First-principles data

## Bi<sub>5</sub>SbSe<sub>6</sub> in P3m1, on the lattice of Bi5SbTe6
r²SCAN+rVV10 results
calculated E<sub>g</sub>: 0.00 eV

## AgGa in Pm-3m
PET-OMat-S (machine-learned potential) results
ΔE<sub>f</sub>: 0.07 eV atom⁻¹

## MoSSe, two-dimensional structure
PBE results
calculated minimum direct band gap: 1.555 eV

## yttrium monotelluride in P6<sub>3</sub>/mmc
PW91 results
calculated E<sub>g</sub>: 0.00 eV
experimental value: YTe (Fm-3m): band gap 0 eV (a metal, no gap)